Calculated properties

Calculations on N on O's site next to N on O's site in rutile SnO2 in P42/mnm (charge +2, spin 1, about C1 symmetry, nucleus: Sn with 5 O at 2.01 to 2.08 Å and 1 N at 2.24 Å, 2.93 Å from the atom with the most spin) with PBEsol on HSE06 geometries (remark: the isotropic part lacks core polarization) yield an a_iso(¹¹⁹Sn) of -625 MHz and an anisotropic ¹¹⁹Sn hyperfine coupling constant b (A∥ = a + 2b) of -26.9 MHz.
Calculations on the Sn_Ga–Mg_Ga center in monoclinic Ga2O3 (charge +1, spin 1/2, on the Ga site with 6 O at a mean 2.00 Å and the Ga site with 6 O at a mean 2.00 Å, about C1 symmetry, nucleus: Sn with 6 O at 1.99 to 2.11 Å, part of the defect, 4.82 Å from the atom with the most spin) with DD-PBE0 on HSE06 geometries (remark: the isotropic part lacks core polarization) yield an a_iso(¹¹⁹Sn) of 1.30 MHz and an anisotropic ¹¹⁹Sn hyperfine coupling constant b (A∥ = a + 2b) of -0.21 MHz.
With DD-PBE0 on HSE06 geometries, we obtain for the Sn_Si–P_Si center in α-quartz O2Si in P3_221 (charge 0, spin 1/2, about C1 symmetry, nucleus: Sn with 4 O at 1.96 to 2.17 Å, part of the defect and with the most spin) (remark: the isotropic part lacks core polarization) an a_iso(¹¹⁹Sn) of -16271 MHz and an anisotropic ¹¹⁹Sn hyperfine coupling constant b (A∥ = a + 2b) of -233 MHz.